At the r2SCAN + spin-orbit coupling level, Co3Ge in P63/mmc, No. 194 shows a m_orb(Co) for M ∥ c of 0.051 Bohr magnetons and an orbital moment of Co for a-axis magnetisation of 0.072 Bohr magnetons.
According to DFT-r2SCAN, IrHg2K3O6 in C2/m, No. 12 has a distance between the nearest iridium and oxygen atoms of 1.96 Å, a distance between the nearest mercury and oxygen atoms of 2.37 Å and a distance between the nearest potassium and oxygen atoms of 2.62 Å.
According to r2SCAN+rVV10, TlUCl6 in C2/m has an electron effective mass of 7.10 m_e.
According to DFT-r2SCAN, ZnRuMo in I4mm, No. 107 has a mean Bader effective charge Q_B of Mo of 0.51 e, a mean Bader effective charge Q_B of Ru of -0.57 e and a mean Bader effective charge Q_B of Zn of 0.06 e.
At the DFT-r2SCAN level, dinickel germanide in Pmmn, No. 59 shows an incompressibility of 178 GPa.
At the DFT-r2SCAN level, the 155Gd Mössbauer effect in Ir3GdB2 in P6/mmm, No. 191 shows a Gd Mössbauer isomer shift with respect to a source in SmPd3 of 0.44 mm/s, a Gd quadrupole coupling constant of 9.08 mm/s, a principal EFG component V_zz at the Gd site of 20.6 ×10²¹ V/m² and an asymmetry parameter η of the Gd EFG tensor of 0.00.
According to DFT-r2SCAN, InNi2Zr2 in P4/mbm, No. 127 has an interband part of Im ε(ω) at a photon energy of 3 eV of 19 and an interband part of Im ε(ω) at a photon energy of 5 eV of 9.8.
According to DFT-r2SCAN, In4Rh5Mn in P4/mmm, No. 123 (remark: metallic, and in good metals electrons carry most of the heat) has a B/G of 2.37, a longitudinal speed of sound of 5.03 km/s, a transverse sound velocity of 2.61 km/s, an average sound velocity of 2.93 km/s, a Θ_D of 346 K and a minimum lattice thermal conductivity κ_min of 0.90 W/m·K.